r2SCAN run on NbPd9Bi2 in P4/mmm finished: number of electrons in occupied 4d states per Nb atom = 3.9, DOS-weighted average of E − EF over occupied Nb 4d states = -3.52 eV, number of electrons in occupied 4d states per Pd atom = 9.3, DOS-weighted average of E − EF over occupied Pd 4d states = -3.08 eV, number of electrons in occupied 6s states per Bi atom = 1.7, DOS-weighted average of E − EF over occupied Bi 6s states = -11.42 eV
r2SCAN run on tetragonal AgCoLa2C in P4/mmm, tetragonal finished: V/N = 21.4 A^3/atom
r2SCAN run on orthorhombic InF3 in Cmcm, orthorhombic finished: mean Bader charge on indium atoms = 2.25 e, mean Bader charge on fluorine atoms = -0.75 e
r2SCAN run on tetragonal HfCaO3 in P4/mbm, tetragonal finished: mean Bader charge on calcium atoms = 1.63 e, mean Bader charge on hafnium atoms = 2.69 e, mean Bader charge on oxygen atoms = -1.44 e
r2SCAN run on rhombohedral AlCr8Ti3 in R3m, rhombohedral finished: absorption cross section per unit volume of a small sphere in water from 400 to 700 nm = 9.9 μm²/μm³, absorption cross section per unit volume of a small sphere in water from 700 to 1350 nm = 2.8 μm²/μm³
r2SCAN run on orthorhombic ZnFe6P4 in Amm2, orthorhombic (remark: metallic, and in good metals electrons carry most of the heat) finished: bulk modulus divided by modulus of rigidity = 1.70, longitudinal elastic wave velocity (vl) = 5.71 km/s, shear sound velocity = 3.28 km/s, Debye velocity = 3.64 km/s, characteristic Debye temperature Θ = 476 K, κph,min = 1.3 W/(m·K)
r²SCAN+rVV10 run on rhombohedral Bi2Sr3 in R-3c, rhombohedral finished: convex hull distance ΔE_hull = 100 meV atom⁻¹, cohesion energy = 3.20 eV atom⁻¹, volumetric mass density = 4.96 g/cc, formation energy with SOC = -1.000 eV atom⁻¹
r2SCAN run on monoclinic W5V2 in C2/m, monoclinic finished: D(EF) = 0.42 per eV per atom
r2SCAN run on monoclinic Fe5HfP3 in P21/m, monoclinic finished: Hf atomic magnetic moment μ(Hf) = 0.05 μ_B
r2SCAN run on orthorhombic Ni2Mg2Ca5 in Cmce, orthorhombic finished: wavelength of the dip in R(λ) = 490 nm, reflectivity at the dip = 54 %
r²SCAN+rVV10 run on monoclinic NpPd2K2Se4 in C2/m, monoclinic finished: average Bader volume of K = 21.0 Å³, average Bader volume of Pd = 19.4 Å³, average Bader volume of Np = 19.9 Å³, average Bader volume of Se = 31.6 Å³
r2SCAN run on orthorhombic Ga2Zn9Ba3 in Immm, orthorhombic finished: number of electrons in occupied 5p states per Ba atom = 6.0, DOS-weighted average of E − EF over occupied Ba 5p states = -13.89 eV, number of electrons in occupied 3d states per Zn atom = 10, DOS-weighted average of E − EF over occupied Zn 3d states = -7.46 eV, number of electrons in occupied 4s states per Ga atom = 1.6, DOS-weighted average of E − EF over occupied Ga 4s states = -6.10 eV
r²SCAN+rVV10 run on rhombohedral Pd3Se4 in R-3m, rhombohedral finished: bandwidth of hyperbolic dispersion = 0.00 eV, mean interband ε″ (800–2500 nm) = 51
r2SCAN run on monoclinic V2GdO4 in C2, monoclinic, 155Gd Mössbauer spectrum finished: ⟨δ⟩ relative to the SmPd3 source = 0.53 mm/s
r2SCAN run on orthorhombic Sc2GeS4 in Pnma, orthorhombic finished: mean Bader charge on scandium atoms = 1.87 e, mean Bader charge on germanium atoms = 0.95 e, mean Bader charge on sulfur atoms = -1.17 e
r²SCAN+U shifted to the HSE06 gap run on Cs3UF8 in P63mc finished: ordinary-ray index of refraction at a wavelength of 589 nm = 1.55, refractive index at 589 nm for light polarized along c = 1.56
r2SCAN run on orthorhombic Zn9Cu2Y3 in Immm, orthorhombic finished: absorption cross section per unit volume of a small sphere in water from 400 to 700 nm = 21 μm²/μm³, absorption cross section per unit volume of a small sphere in water from 700 to 1350 nm = 4.0 μm²/μm³
r²SCAN+rVV10 run on monoclinic InAuSb2 in P2/m, monoclinic finished: DOS-weighted average of E − EF over occupied Sb 5s states = -9.39 eV, number of electrons in occupied 5p states per Sb atom = 3.3, DOS-weighted average of E − EF over occupied Sb 5p states = -3.40 eV
r²SCAN+rVV10 run on monoclinic Zn2Ba3Sb2As2 in C2/m, monoclinic finished: elastic stiffness constant C11 = 72.5 GPa, elastic stiffness constant C12 = 26.2 GPa, elastic stiffness constant C13 = 19.7 GPa, elastic stiffness constant C22 = 56.8 GPa, elastic stiffness constant C23 = 33.6 GPa, elastic stiffness constant C33 = 76.7 GPa
r²SCAN+U run on trigonal MnGeTeO6 in P-31c, trigonal finished: average Bader volume of Mn = 10.5 Å³, average Bader volume of Ge = 6.1 Å³, average Bader volume of Te = 8.5 Å³, average Bader volume of O = 12.9 Å³
r2SCAN run on trigonal Hf6ON in P-31c, trigonal finished: average Bader volume of Hf = 19.4 Å³, average Bader volume of O = 10.1 Å³, average Bader volume of N = 11.2 Å³
r²SCAN+rVV10 shifted to the HSE06 gap run on orthorhombic InTlCl2 in Amm2, orthorhombic finished: RI at 589 nm (along a) = 2.72, RI at 589 nm (along b) = 2.47, refractive index at 589 nm for light polarized along c = 2.62
r2SCAN run on Y4Mg3Co in P4/mmm finished: number of electrons in occupied 4d states per Y atom = 2.4, DOS-weighted average of E − EF over occupied Y 4d states = -1.25 eV, number of electrons in occupied 3d states per Co atom = 7.8, DOS-weighted average of E − EF over occupied Co 3d states = -1.92 eV
r2SCAN run on monoclinic NpSc3S6 in P21/m, monoclinic finished: average Bader volume of Sc = 10.3 Å³, average Bader volume of Np = 19.7 Å³, average Bader volume of S = 26.1 Å³
r2SCAN run on tetragonal InPd2Sr5 in I4/mcm, tetragonal finished: number of electrons in occupied 4d states per Pd atom = 9.7, DOS-weighted average of E − EF over occupied Pd 4d states = -2.71 eV, number of electrons in occupied 5s states per In atom = 1.7, DOS-weighted average of E − EF over occupied In 5s states = -5.08 eV, number of electrons in occupied 5p states per In atom = 3.5, DOS-weighted average of E − EF over occupied In 5p states = -0.86 eV
r2SCAN run on LaYAu3 in Cmcm finished: CIE 1976 lightness = 79, colour parameter a* = 0.00, CIE 1976 b* coordinate = 11, CIELAB chroma C* = 11
r2SCAN run on orthorhombic GaVZr in Pnma, orthorhombic finished: average Bader volume of Zr = 15.9 Å³, average Bader volume of V = 14.8 Å³, average Bader volume of Ga = 22.1 Å³
r2SCAN run on monoclinic AgCaBaF7 in P21/c, monoclinic finished: number of electrons in occupied 4d states per Ag atom = 8.9, occupied Ag 4d band center relative to the valence band maximum = -3.54 eV, number of electrons in occupied 5p states per Ba atom = 5.9, occupied Ba 5p band center relative to the valence band maximum = -9.08 eV, number of electrons in occupied 2p states per F atom = 5.7, occupied F 2p band center relative to the valence band maximum = -2.14 eV
r2SCAN run on orthorhombic GaZn2Hf2 in Cmmm, orthorhombic finished: ε2 at 3 eV excluding the intraband (Drude) term = 16, ε2 at 5 eV excluding the intraband (Drude) term = 11
HSE06 run on tetragonal MgCaCs2As2 in P-4m2, tetragonal finished: calculated minimum direct band gap = 2.07 eV, calculated energy gap including spin-orbit interaction = 1.89 eV
r2SCAN run on cubic RuNiNb6 in Pm-3, cubic finished: logarithmic volume derivative of the magnetic moment = 10.5, bulk modulus (K) = 204 GPa
r2SCAN run on orthorhombic MnCuSrSe3 in Cmcm, orthorhombic finished: size of the Cu NMR quadrupolar coupling CQ = 3.76 MHz, highest ν_NQR(Cu) = 1.89 MHz, Vzz(Mn) = 1.45 ×10²¹ V/m², EFG asymmetry (Mn) = 0.32, size of the Mn NMR quadrupolar coupling CQ = 11.6 MHz, highest ν_NQR(Mn) = 3.40 MHz